Computed values

- Na<sub>3</sub>AsF<sub>6</sub> (C2/m, monoclinic): r2SCAN, of the electrons alone index of refraction 1.411, optical birefringence 0.040
- α-molybdenum trichloride: PBE+U+D3, of the electrons alone, at long wavelengths index of refraction 1.919, optical birefringence 0.211
- Rh2O3 (C2/m): r2SCAN, of the electrons alone, at long wavelengths index of refraction 3.183, optical birefringence 0.539
- cubic thallous iodide: r2SCAN, of the electrons alone index of refraction 2.542, optical birefringence 0.000 [experimental value: refractive index = 2.78 (cubic, at 589 nm)]
- LaB3O6 (R3): HSE06, of the electrons alone, at long wavelengths index of refraction 1.863, optical birefringence 0.006 [experimental value: LaB3O6 (monoclinic, C2/c): refractive index = 1.662 (single crystal, at 589 nm, least principal value)]
- Pb<sub>2</sub>ThO<sub>4</sub> (P4/nmm, tetragonal): r2SCAN, of the electrons alone, at long wavelengths index of refraction 2.342, optical birefringence 0.066
- NaTlF<sub>4</sub> (I4<sub>1</sub>/amd, tetragonal): r2SCAN, of the electrons alone index of refraction 1.653, optical birefringence 0.058
- Pb(BF<sub>4</sub>)<sub>2</sub> (P-3m1, trigonal): r2SCAN, of the electrons alone, at long wavelengths index of refraction 1.455, optical birefringence 0.065
- Rb2TeSe4 (C2/m): r2SCAN, of the electrons alone, at long wavelengths index of refraction 2.671, optical birefringence 0.561
- RbAcS2 (P63/mmc): HSE06, of the electrons alone, at long wavelengths index of refraction 1.987, optical birefringence 0.172
- Ga(SO4)F (Cm): r2SCAN, of the electrons alone, at long wavelengths index of refraction 1.577, optical birefringence 0.094
- AuMo2S4Br (Pmm2): r2SCAN, of the electrons alone, at long wavelengths index of refraction 3.028, optical birefringence 1.197